First-principles data

Al5 Cu3 (Pm, #6), biaxially strained by -1.2% in the (001) plane by EAM (force field) => E_strain 4.442 meV atom⁻¹, ⟨σ_∥⟩ (tension positive) -4.486 GPa
delafossite AgTaN2 (R-3m, #166), biaxially strained by +1% in the (0001) plane by MACE-MPA-0 (machine-learned potential) => E_strain 3.054 meV atom⁻¹, ⟨σ_∥⟩ (tension positive) 3.444 GPa
LiPt2Sn (P63/mmc), +0.75% biaxial strain in the (0001) plane by DFT (r2SCAN) => E_strain 1.431 meV atom⁻¹, ⟨σ_∥⟩ (tension positive) 1.670 GPa
Bi2 Sb1 Se3 (P3m1, #156), biaxially strained by +1% in the (0001) plane by PET-OMAD-S+D3(BJ) (machine-learned potential) => E_strain 0.740 meV atom⁻¹, ⟨σ_∥⟩ (tension positive) 0.443 GPa
SiC7 (P-43m), +1.6% biaxial strain in the (001) plane by MEAM (force field) => E_strain 4.453 meV atom⁻¹, ⟨σ_∥⟩ (tension positive) 7.289 GPa
Fe1 Mn1 Ni6 (P4/mmm, #123), biaxially strained by +1.2% in the (110) plane by PET-OMat-S (machine-learned potential) => E_strain 3.564 meV atom⁻¹, ⟨σ_∥⟩ (tension positive) 4.229 GPa
ordered Ba0.5Ca0.5TiO3 (P4/mmm, #123), biaxially strained by +4.5% in the (001) plane by DFT-PBE (remark: doubtful: it includes the strain energy of another functional's geometry) => E_strain 22.38 meV atom⁻¹
Al1 Cl4 Cu1 (P2/m, #10), under uniaxial strain of +2.4% in the [100] direction by DFT (LDA) (remark: doubtful: it includes the strain energy of another functional's geometry) => E_strain 2.062 meV atom⁻¹
δ-MoN (P63mc), -2% biaxial strain in the (0001) plane by DFT (LDA) (remark: doubtful) => E_strain 16.57 meV atom⁻¹
C2 N3 Nb3 Zr2 (I4mm, #107), biaxially strained by +1.5% in the (100) plane by PET-MAD-S 1.6 (machine-learned potential) => E_strain 6.739 meV atom⁻¹, ⟨σ_∥⟩ (tension positive) 6.115 GPa
ordered Hg0.5Zn0.5Se0.5Te0.5 (R3m, #160), under uniaxial strain of +2% in the [11-20] direction by hybrid DFT (HSE06) (remark: doubtful: it includes the strain energy of another functional's geometry) => E_strain 3.251 meV atom⁻¹
rock-salt BaS, under uniaxial strain of +2% in the [001] direction, other dimensions fixed by DFT-PBEsol => E_strain 3.626 meV atom⁻¹, uniaxial stress σ (positive in tension) 1.832 GPa
B11 TiAg (P4/nmm), -0.75% biaxial strain in the (001) plane by EAM (force field) => E_strain 0.502 meV atom⁻¹, ⟨σ_∥⟩ (tension positive) -0.596 GPa
hafnon (HfSiO4), under uniaxial strain of +1.2% in the [100] direction by PET-MAD-S 1.6 (machine-learned potential) => E_strain 1.850 meV atom⁻¹, uniaxial stress σ (positive in tension) 4.493 GPa
C1 Mo1 Ti1 (P3m1, #156), under uniaxial strain of -0.5% in the [0001] direction by MACE-MPA-0 (machine-learned potential) => E_strain 0.356 meV atom⁻¹, uniaxial stress σ (positive in tension) -1.847 GPa
MgZn2O3 (P-3m1), +4.5% biaxial strain in the (0001) plane by SevenNet-0 (machine-learned potential) => E_strain 36.34 meV atom⁻¹, ⟨σ_∥⟩ (tension positive) 12.71 GPa
Cl4 Pb1 Sn1, freestanding sheet, uniaxial strain ε_xx = +1%, x ∥ shortest lattice vector by SevenNet-0 (machine-learned potential) => E_strain 0.191 meV atom⁻¹, uniaxial stress (tension positive) 0.115 N/m
La2Y2Lu2O9 (P3m1), +2.4% uniaxial strain along [0001], other dimensions held by MACE-MPA-0 (machine-learned potential) => E_strain 4.146 meV atom⁻¹, uniaxial stress σ (positive in tension) 3.804 GPa
ordered TaW0.5Mo0.5Se4 (Pmm2, #25), biaxially strained by +1.2% in the (010) plane by DFT (LDA) => E_strain 3.598 meV atom⁻¹, ⟨σ_∥⟩ (tension positive) 2.356 GPa
O2 Si1 (P6_222, #180), biaxially strained by +2% in the (0001) plane by DFT-PBE => E_strain 4.877 meV atom⁻¹, ⟨σ_∥⟩ (tension positive) 2.909 GPa
Mo1 S1 Se1, freestanding sheet, biaxial in-plane strain ε = +1% by Stillinger-Weber (force field) => E_strain 2.328 meV atom⁻¹, mean normal membrane stress (tension positive) 1.214 N/m
Rh1 Ru1 (C2, #5), biaxially strained by +0.5% in the (010) plane by PET-OMAD-S (machine-learned potential) => E_strain 1.271 meV atom⁻¹, ⟨σ_∥⟩ (tension positive) 3.026 GPa
In1 Sn1 (P6_3/mmc, #194), biaxially strained by -0.5% in the (11-20) plane by MACE-MPA-0 (machine-learned potential) => E_strain 0.085 meV atom⁻¹, ⟨σ_∥⟩ (tension positive) -0.094 GPa
Hf1 N7 Ti6 (I4/mmm, #139), under biaxial strain of +2% in the (001) plane, other dimensions fixed by PET-OMat-S (machine-learned potential) => E_strain 15.53 meV atom⁻¹, ⟨σ_∥⟩ (tension positive) 11.73 GPa
Mo1 Nb1 O4, freestanding sheet, biaxial in-plane strain ε = +3.6% by MACE-MPA-0 (machine-learned potential) => E_strain 50.87 meV atom⁻¹, mean normal membrane stress (tension positive) 7.996 N/m
Ge1 Sb2 Te4 (R-3m, #166), under biaxial strain of +1.5% in the (10-10) plane, other dimensions fixed by PET-OMAD-S (machine-learned potential) => E_strain 4.356 meV atom⁻¹, ⟨σ_∥⟩ (tension positive) 1.569 GPa
Cd3Ga2O6 (R3m), -1.5% uniaxial strain along [11-20] by MACE-MPA-0 (machine-learned potential) => E_strain 0.416 meV atom⁻¹, uniaxial stress σ (positive in tension) -0.654 GPa
Ba1 O6 Pb1 Sn2 (Amm2, #38), biaxially strained by -0.5% in the (001) plane by DFT-PBEsol => E_strain 0.650 meV atom⁻¹, ⟨σ_∥⟩ (tension positive) -1.508 GPa
In1 O4 Ta1 (Cmmm, #65), under biaxial strain of +2% in the (100) plane, other dimensions fixed by PET-MAD-S 1.6 (machine-learned potential) => E_strain 14.35 meV atom⁻¹, ⟨σ_∥⟩ (tension positive) 8.819 GPa
ordered Zr0.5Ti0.5O2 (Pc, #7), +5.4% shear deformation between [001] and [010] by SevenNet-l3i5 (machine-learned potential) => E_strain 6.671 meV atom⁻¹, τ 3.469 GPa
Cs2AgSbBr6 double perovskite, under biaxial strain of -3% in the (001) plane, other dimensions fixed by DFT-PBEsol => E_strain 14.76 meV atom⁻¹, ⟨σ_∥⟩ (tension positive) -2.503 GPa
La1 O6 Ta1 Ti1 (Pna2_1, #33), under biaxial strain of -2.25% in the (001) plane, other dimensions fixed by PET-OMAD-S+D3(BJ) (machine-learned potential) => E_strain 14.89 meV atom⁻¹, ⟨σ_∥⟩ (tension positive) -9.025 GPa